{"formula": "tetragonal BaCaVO4", "sg": "I4mm", "xc": "revTPSS", "net magnetic moment μ [Bohr magnetons per atom]": 0.12}
{"formula": "Fe2GeO4", "sg": "Fd-3m", "xc": "PBEsol", "net magnetic moment μ [Bohr magnetons per atom]": 1.14}
{"formula": "NiY2O4", "sg": "I4/mmm", "xc": "r2SCAN+rVV10", "net magnetic moment μ [Bohr magnetons per atom]": 0.28}
{"formula": "trigonal SbVS4", "sg": "P3m1", "case": "-2% biaxial strain in the (0001) plane", "xc": "vdW-DF-cx", "net magnetic moment μ [Bohr magnetons per atom]": 0.17}
{"formula": "trirutile Fe2TeO6", "case": "spins ferromagnetic", "xc": "HSE06", "net magnetic moment μ [Bohr magnetons per atom]": 0.22}
{"formula": "trigonal CrSSe", "sg": "P3m1", "xc": "SCAN", "net magnetic moment μ [Bohr magnetons per atom]": 0.75}
{"formula": "CuAlCr4S8", "sg": "F-43m", "xc": "PBEsol", "net magnetic moment μ [Bohr magnetons per atom]": 0.86}
{"formula": "NiVSbO6", "sg": "Cc", "case": "on the lattice of NiVBiO6", "xc": "PBEsol", "net magnetic moment μ [Bohr magnetons per atom]": 0.22}
{"formula": "orthorhombic CoAs", "sg": "Pnma", "case": "+3% biaxial strain in the (001) plane, other dimensions held", "xc": "PBE", "net magnetic moment μ [Bohr magnetons per atom]": 0.13}
{"formula": "rhombohedral RuCo3Si4", "sg": "R3", "case": "+2% biaxial strain in the (0001) plane", "xc": "PBE", "net magnetic moment μ [Bohr magnetons per atom]": 0.11}
{"formula": "trigonal YMn2Sb2", "sg": "P-3m1", "xc": "PBE", "net magnetic moment μ [Bohr magnetons per atom]": 0.00}
{"formula": "orthorhombic FeSb", "sg": "Cmcm", "case": "-1.6% biaxial strain in the (001) plane", "xc": "LDA", "net magnetic moment μ [Bohr magnetons per atom]": 0.00}
{"formula": "tetragonal V2AgO4", "sg": "I41/amd", "case": "spins ferromagnetic", "xc": "RPBE", "net magnetic moment μ [Bohr magnetons per atom]": 0.43}
{"formula": "tetragonal Ni3O4", "sg": "I41/amd", "case": "on the lattice of Mn3O4", "xc": "HSEsol", "net magnetic moment μ [Bohr magnetons per atom]": 0.57}
{"formula": "TiTa2CN2", "sg": "P-6m2", "xc": "r2SCAN", "net magnetic moment μ [Bohr magnetons per atom]": 0.24}
{"formula": "rhombohedral NaNdS2", "sg": "R-3m", "xc": "r2SCAN+D3(BJ)-ATM", "net magnetic moment μ [Bohr magnetons per atom]": 0.75}
{"formula": "orthorhombic ZnMnTe2", "sg": "Pmmm", "xc": "optB88-vdW", "net magnetic moment μ [Bohr magnetons per atom]": 0.00}
{"formula": "Pb3ZnV2O9", "sg": "P-3m1", "xc": "PBE+U", "net magnetic moment μ [Bohr magnetons per atom]": 0.00}
{"formula": "monoclinic MnBr2", "sg": "C2/m", "case": "-0.8% biaxial strain in the (001) plane", "xc": "LDA+U", "net magnetic moment μ [Bohr magnetons per atom]": 0.00}
{"formula": "monoclinic Li4VCr3O8", "sg": "C2", "xc": "PBE+U", "net magnetic moment μ [Bohr magnetons per atom]": 0.06}
{"formula": "rhombohedral TiBiCo2O6", "sg": "R3", "xc": "PBE", "net magnetic moment μ [Bohr magnetons per atom]": 0.30}
{"formula": "orthorhombic RuIr2NbO8", "sg": "Cmm2", "case": "+1.6% uniaxial strain along [001]", "xc": "PBE", "net magnetic moment μ [Bohr magnetons per atom]": 0.06}
{"formula": "CrSbS3", "case": "atomically thin sheet, +2.4% biaxial strain in its plane", "xc": "HSE03", "net magnetic moment μ [Bohr magnetons per atom]": 0.60}
{"formula": "monoclinic Fe4CoPt2Ni", "sg": "Cm", "case": "-2.25% biaxial strain in the (001) plane, other dimensions held", "xc": "PBEsol", "net magnetic moment μ [Bohr magnetons per atom]": 1.63}
{"formula": "rhombohedral AgCrS2", "sg": "R3m", "xc": "PBE0", "net magnetic moment μ [Bohr magnetons per atom]": 0.75}
{"formula": "trigonal Li4Cr5O12", "sg": "P-3", "xc": "PBE+U", "net magnetic moment μ [Bohr magnetons per atom]": 0.48}
{"formula": "MnSe", "sg": "P63/mmc", "case": "+1% uniaxial strain along [0001]", "xc": "PBE", "net magnetic moment μ [Bohr magnetons per atom]": 0.00}
{"formula": "wurtzite MnN", "case": "-1% biaxial strain in the (0001) plane", "xc": "r2SCAN", "net magnetic moment μ [Bohr magnetons per atom]": 1.06}
{"formula": "TlAgNiF4", "sg": "I4mm", "case": "on the lattice of TlNaNiF4", "xc": "LDA+U", "net magnetic moment μ [Bohr magnetons per atom]": 0.29}
{"formula": "rhombohedral Bi2FeAlSe6", "sg": "R3", "xc": "BLYP", "net magnetic moment μ [Bohr magnetons per atom]": 0.48}
{"formula": "orthorhombic Cr2OTeBr2", "sg": "Pmm2", "xc": "PBE", "net magnetic moment μ [Bohr magnetons per atom]": 1.08}
{"formula": "CsLi2FeO3", "sg": "Pmmn", "xc": "PBE+U", "net magnetic moment μ [Bohr magnetons per atom]": 0.00}